[MS0] Zr-Pd compound ZrPd₃ [I4/mmm, no. 139], neutral palladium vacancy (V_Pd) (site 2 of 2), supercell size: 32 atoms, chemical potential limit: Zr-rich (remark: doubtful: it includes the strain energy of another functional's geometry): E_form = 1.17 eV
[HLE16] francium potassium chloride (FrKCl₂) [R3̄m, no. 166]: effective mass of electrons = 0.52 m_e
[PBEsol] Ti2Pd3 [C2/m], Ag substituting for Ti, 1 in 12: ΔE_sub = 0.96 eV
[PBEsol] niobium vanadium molybdenum boride (NbVMo₂B₄) [Amm2, no. 38]: lowest optical phonon frequency at Γ (imaginary shown as negative) = 212.5 cm^-1
[PBE0] GaAl₄N₃As₂ [P1, no. 1]: calculated VBM–CBM gap = 2.56 eV
[HSEsol] MgTl2SiTe3Se [Cm] (remark: doubtful: it includes the strain energy of another functional's geometry): ΔE_mix vs. I4̄2m MgTl₂SiTe₄ and I4̄2m MgTl₂SiSe₄ = 4.346 meV atom⁻¹
[r2SCAN+rVV10] Mn-Co compound MnCo₇ [Fm3̄m, no. 225], neutral carbon interstitial (Cᵢ), supercell size: 32 atoms, chemical potential limit: Co-rich: E_form = 1.14 eV
[PBEsol] Sr-Ag compound Sr₂Ag [I4/mcm, no. 140], (101) facet, 7.9 Å thick layer: surface energy = 0.46 J/m²
[MS-B86bl] LuCo2Ge2 [I4/mmm], (100) surface, 7.7 Å film: workfunction = 4.16 eV
[rVV10] γ-InSe [R3m], Li substituting for Se (site 1 of 2), 1 in 14 (remark: doubtful): net spin magnetic moment per cell = 0.111 μ_B, largest local magnetic moment (spin contribution) = 0.008 μ_B
[vdW-DF2] indium gallium aluminum arsenide (In₃Ga₄AlAs₈) [Cm, no. 8], neutral indium vacancy (V_In) (site 2 of 3), 32-site supercell: calculated HOMO-LUMO gap = 0.000 eV
[LDA] Al₂GeS(110) surface [I4̄2d, no. 122], 7.9 Å thick layer (remark: doubtful: it includes the strain energy of another functional's geometry): surface energy = 0.83 J/m²